1. O_i defect in amorphous In-Zn oxide, cation ratio In:Zn = 2:1, at a site where it rests at charge 0 as a peroxide ion, with O bonded to In at 2.07 Å, In at 2.37 Å, and O bonded to Zn at 2.02 Å, In at 2.26 Å, In at 2.28 Å, Fermi level at the conduction band minimum, against ½O2: DD-PBE0 (remark: a learned potential made the glass; not checked against measurements, and a related check on crystals missed; a single hole may be bound too weakly; one site in one model; includes a lasting rearrangement of the glass) formation energy (charge -1) 0.37 eV